CHCHCHCHC adsorbed on W(110) by rev-vdW-DF2 -> d(C_ads–W_surf), shortest 2.04 Å, d(H_ads–W_surf), shortest 2.04 Å, longest intra-adsorbate C-C bond length 1.44 Å, d_max(C-H) within the adsorbate 1.16 Å